First-principles data

When an inhibitor layer of CF3C2H4SH (bound by CF3C2H4SH → C3H4SF3* + ½ H2) on clean W(110) (1.48 nm² supercell, coverage of 0.7 molecules/nm²) is calculated with r²SCAN+rVV10 (remark: its electronic state is in doubt), the van der Waals surface coverage is 0.17, the widest opening diameter is 9.4 Å and the mean height of the topmost atoms of the molecules above the surface is 6.0 Å. We ran r²SCAN+rVV10 on an inhibitor layer of trimethoxy(phenyl)silane (bound by SiPh(OMe)3 → SiC9H13O3* + ½ H2) on bare Cu(111) (1.48 nm² cell, 0.7 molecules per nm²) (remark: this layer may not form) and found that its van der Waals surface coverage is 0.42, its widest opening diameter is 6.0 Å and its mean height of the topmost atoms of the molecules above the surface is 6.4 Å. When an inhibitor layer of FC6H4NH2 (bound by FC6H4NH2 → C6H5NF* + H*, opening a bond of the surface) on methyl-functionalized amorphous SiO2 (model of SiOCH) with 2.8 Si-CH3/nm² and 1.4 OH/nm² (1.45 nm² supercell, coverage of 0.7 molecules/nm²) is calculated with r²SCAN+rVV10 (remark: one patch of a glass that a learned potential made; the slab may have a lower form; this layer may not form), the van der Waals surface coverage is 0.28, the widest opening diameter is 9.5 Å and the mean height of the topmost atoms of the molecules above the surface is 4.0 Å. We ran r²SCAN+rVV10 on an inhibitor layer of (diethylamino)trimethylsilane (bound by SiMe3(NEt2) + H* → SiC3H9* + C4H11N) on a-HfO2 with an OH site density of 6.7 sites/nm² (1.19 nm² supercell, coverage of 0.8 molecules/nm²) (remark: one patch of a glass that a learned potential made) and found that its van der Waals surface coverage is 0.25, its widest opening diameter is 8.9 Å and its mean height of the topmost atoms of the molecules above the surface is 3.9 Å.